Calculated properties

DD-PBE0 on HSE06 geometries predicts that a Hg dopant on a Si site in 4H-SiC (4H polytype, charge -1, spin 1/2, on the hexagonal site of Si, about C1 symmetry, nucleus: C with 4 Si at 1.87 to 1.89 Å, 6.41 Å from the atom with the most spin) has a carbon-13 contact hyperfine coupling of 8.63 MHz, an axial component b of the carbon-13 hyperfine tensor (A∥ = a + 2b) of 6.45 MHz and a Voronoi atomic spin population ρ of 0.055 electrons.
PBEsol on HSE06 geometries gives W on C's site in C (Fd-3m) (charge 0, spin 1, about Td symmetry, nucleus: C with 4 C at 1.52 to 1.55 Å, 3.94 Å from the atom with the most spin, mean of 12 alike) a carbon-13 contact hyperfine coupling of 1.60 MHz, an axial component b of the carbon-13 hyperfine tensor (A∥ = a + 2b) of 0.47 MHz and a Voronoi atomic spin population ρ of 0.004 electrons.